Co3Se4O10Cl2 in C2/m by r²SCAN => cell volume per atom 14.8 Å3/atom
Na2ZnSiS4 in Pc by r²SCAN+rVV10 => cell volume per atom 21.4 Å3/atom
Ca5Bi3Br in P63/mcm by r²SCAN => cell volume per atom 30.3 Å3/atom
sodium silver lutetium fluoride NaAg2LuF8 in No. 97 by r²SCAN => cell volume per atom 13.2 Å3/atom
potassium titanium bromide KTiBr3 in No. 62 by r²SCAN+rVV10 => cell volume per atom 29.3 Å3/atom
K4TlF5 in Immm by HSE06 => cell volume per atom 20.1 Å3/atom
Cd2InGe2N5 in No. 20 by r²SCAN => cell volume per atom 13.5 Å3/atom
FeVF4 in P21/c by r²SCAN+U => cell volume per atom 12.4 Å3/atom
Mg2Ru5Sn3 in R-3m by r²SCAN => cell volume per atom 15.7 Å3/atom
Ag2AuSI in P21, no spin by r²SCAN+rVV10 => cell volume per atom 25.0 Å3/atom
potassium nickel oxide K4NiO4 in No. 82 by r²SCAN => cell volume per atom 19.6 Å3/atom
Ra3BaCo4O12 in Cm by r²SCAN+U => cell volume per atom 13.3 Å3/atom